First-principles data

compound, system, functional, remark, result
isolated neutral Ag–Sn diatomic system, "most stable electronic state found, E = 0 for the dissociated atoms", scalar-relativistic PBE0, not checked against measurements, energy relative to the separated atoms at R = 2.4 Å -1.428 eV
isolated neutral Kr–Hg diatomic system, "most stable electronic state found, E = 0 for the dissociated atoms", scalar-relativistic PBE0, not checked against measurements, energy relative to the separated atoms at R = 1.4 Å 48.47 eV; energy relative to the separated atoms at R = 1.5 Å 33.36 eV; energy relative to the separated atoms at R = 1.6 Å 23.21 eV; energy relative to the separated atoms at R = 1.8 Å 11.61 eV; energy relative to the separated atoms at R = 2 Å 6.052 eV; energy relative to the separated atoms at R = 2.2 Å 3.256 eV
isolated neutral Au–Bi diatomic system, "most stable electronic state found, E = 0 for the dissociated atoms", scalar-relativistic r2SCAN, "not checked against measurements; lacks spin-orbit coupling, which matters here", energy relative to the separated atoms at R = 1.2 Å 172.1 eV; energy relative to the separated atoms at R = 1.3 Å 112.2 eV; energy relative to the separated atoms at R = 1.4 Å 72.30 eV; energy relative to the separated atoms at R = 1.5 Å 45.97 eV; energy relative to the separated atoms at R = 1.6 Å 28.76 eV; energy relative to the separated atoms at R = 1.8 Å 10.10 eV
isolated neutral P–Cu diatomic system, "most stable electronic state found, E = 0 for the dissociated atoms", scalar-relativistic CCSD(T), not checked against measurements, energy relative to the separated atoms at R = 0.5 Å 838.7 eV; energy relative to the separated atoms at R = 0.6 Å 486.5 eV; energy relative to the separated atoms at R = 0.7 Å 275.5 eV; energy relative to the separated atoms at R = 0.8 Å 156.3 eV; energy relative to the separated atoms at R = 0.9 Å 92.01 eV; energy relative to the separated atoms at R = 1 Å 56.24 eV
isolated neutral Cu–I diatomic system, "most stable electronic state found, E = 0 for the dissociated atoms", scalar-relativistic r2SCAN, not checked against measurements, energy relative to the separated atoms at R = 1.3 Å 37.28 eV; energy relative to the separated atoms at R = 1.4 Å 22.76 eV; energy relative to the separated atoms at R = 1.5 Å 13.34 eV; energy relative to the separated atoms at R = 1.6 Å 7.175 eV; energy relative to the separated atoms at R = 1.8 Å 0.512 eV; energy relative to the separated atoms at R = 2 Å -2.177 eV
isolated neutral Si–Pb diatomic system, "most stable electronic state found, E = 0 for the dissociated atoms", scalar-relativistic LDA, not checked against measurements, energy relative to the separated atoms at R = 0.25 Å 10658.6 eV; energy relative to the separated atoms at R = 0.3 Å 6847.9 eV; energy relative to the separated atoms at R = 0.35 Å 4626.5 eV; energy relative to the separated atoms at R = 0.4 Å 3232.2 eV; energy relative to the separated atoms at R = 0.45 Å 2306.4 eV; energy relative to the separated atoms at R = 0.5 Å 1679.4 eV
an isolated pair of neutral Sc and Lu atoms, "lowest electronic state found, relative to the separate atoms", scalar-relativistic PBE0, not checked against measurements, energy relative to the separated atoms at R = 1.3 Å 36.20 eV; energy relative to the separated atoms at R = 1.4 Å 23.75 eV; energy relative to the separated atoms at R = 1.5 Å 15.58 eV; energy relative to the separated atoms at R = 1.6 Å 10.25 eV; energy relative to the separated atoms at R = 1.8 Å 3.992 eV; energy relative to the separated atoms at R = 2 Å 1.406 eV
an isolated pair of neutral He and Ag atoms, "lowest electronic state found, relative to the separate atoms", scalar-relativistic ωB97M-V, not checked against measurements, energy relative to the separated atoms at R = 1.3 Å 4.819 eV; energy relative to the separated atoms at R = 1.4 Å 3.221 eV; energy relative to the separated atoms at R = 1.5 Å 2.205 eV; energy relative to the separated atoms at R = 1.6 Å 1.548 eV; energy relative to the separated atoms at R = 1.8 Å 0.817 eV; energy relative to the separated atoms at R = 2 Å 0.462 eV
isolated neutral O–V diatomic system, "most stable electronic state found, E = 0 for the dissociated atoms", scalar-relativistic LDA, not checked against measurements, energy relative to the separated atoms at R = 0.125 Å 9180.1 eV; energy relative to the separated atoms at R = 0.15 Å 6703.3 eV; energy relative to the separated atoms at R = 0.2 Å 3859.9 eV; energy relative to the separated atoms at R = 0.25 Å 2391.7 eV; energy relative to the separated atoms at R = 0.3 Å 1578.3 eV; energy relative to the separated atoms at R = 0.35 Å 1099.2 eV
isolated neutral Be–Se diatomic system, "most stable electronic state found, E = 0 for the dissociated atoms", scalar-relativistic Hartree-Fock, not checked against measurements, energy relative to the separated atoms at R = 1.4 Å 3.627 eV; energy relative to the separated atoms at R = 1.5 Å 1.282 eV; energy relative to the separated atoms at R = 1.6 Å -0.127 eV
isolated neutral Fe–Co diatomic system, "most stable electronic state found, E = 0 for the dissociated atoms", scalar-relativistic ωB97M-V, not checked against measurements, energy relative to the separated atoms at R = 0.6 Å 576.0 eV; energy relative to the separated atoms at R = 0.7 Å 314.3 eV; energy relative to the separated atoms at R = 0.8 Å 180.5 eV; energy relative to the separated atoms at R = 0.9 Å 104.9 eV; energy relative to the separated atoms at R = 1 Å 60.63 eV; energy relative to the separated atoms at R = 1.1 Å 35.26 eV
an isolated pair of neutral Ge and Sb atoms, "lowest electronic state found, relative to the separate atoms", scalar-relativistic LDA, not checked against measurements, energy relative to the separated atoms at R = 0.3 Å 9813.6 eV; energy relative to the separated atoms at R = 0.35 Å 6613.0 eV; energy relative to the separated atoms at R = 0.4 Å 4670.8 eV; energy relative to the separated atoms at R = 0.45 Å 3297.4 eV; energy relative to the separated atoms at R = 0.5 Å 2357.2 eV; energy relative to the separated atoms at R = 0.6 Å 1306.3 eV